Calculated properties

[HSE06 ΔSCF on r2SCAN+rVV10 geometries] gaseous tetrakis(tert-butoxo)tin (Sn(OtBu)4), Sn atom (bonded to 4 O), free molecule: core-level Sn 3d5/2 binding-energy shift (relative to Sn bonded to 4 C in gaseous SnMe4) = 1.09 eV
[RPBE ΔSCF on r2SCAN+rVV10 geometries] gaseous tris(dimethylamido)(methyl)tin (SnMe(NMe2)3), Sn atom (bonded to 3 N and C), free molecule: core-level Sn 3d5/2 binding-energy shift (relative to Sn bonded to 4 C in gaseous SnMe4) = 0.20 eV
[r2SCAN ΔSCF on r2SCAN+rVV10 geometries] bare RuAl(110), Sn atom (in Cl2Sn; bonded to 2 Cl, and to Ru of the surface) of reacted SnCl4 (split into Cl2Sn (on Ru) and 2 × Cl (on Al and Ru)), coverage 1.00 per nm² (remark: not checked against measurements; other products may be lower): XPS chemical shift of Sn 3d5/2 vs. Sn bonded to 4 Cl in SnCl4(g) (adsorbate-free surface work function added) = -4.66 eV, Sn 3d5/2 BE shift due to initial-state effects, relative to Sn with bonds to 4 Cl in SnCl4 vapor, with the adsorbate-free surface's WF added = -1.59 eV, relaxation contribution to the Sn 3d5/2 chemical shift relative to Sn bonded to 4 Cl in the free SnCl4 molecule, after addition of the adsorbate-free substrate's work function = -3.07 eV
[PBEsol ΔSCF on r2SCAN+rVV10 geometries] hydroxylated wurtzite ZnO(0001) (5.6 bridging OH/nm²), Sn atom (in C6H18N3Sn; bonded to 3 N, and to 2 O of the surface) of the adsorbed product of the step O-H* + Sn(NMe2)4 → O-Sn(NMe2)3* + HNMe2, adsorption density 0.92 nm⁻² (remark: not checked against measurements; the slab has an unscreened polarization field; the product may have lower forms): core-level Sn 3d5/2 binding-energy shift (relative to Sn bonded to 4 N in gaseous Sn(NMe2)4) = -2.28 eV
[RPBE ΔSCF on r2SCAN+rVV10 geometries] gaseous tris(dimethylamido)(isopropyl)tin (Sn(iPr)(NMe2)3), Sn atom (bonded to 3 N and C), free molecule: core-level Sn 3d5/2 binding-energy shift (relative to Sn bonded to 4 C in gaseous SnMe4) = -0.01 eV
[RPBE ΔSCF on r2SCAN+rVV10 geometries] (2×2)-O/Ru(0001) (0.25 ML, hcp hollow), Sn atom (bonded to 4 N, and to 2 Ru of the surface) of intact adsorbed Sn(NMe2)4, adsorption density 0.99 nm⁻² (remark: not checked against measurements; at best metastable, as a reacted form is lower; a bond of the surface opens): core-level Sn 3d5/2 binding-energy shift (relative to Sn bonded to 4 N in gaseous Sn(NMe2)4, after adding the adsorbate-free surface's work function) = -1.26 eV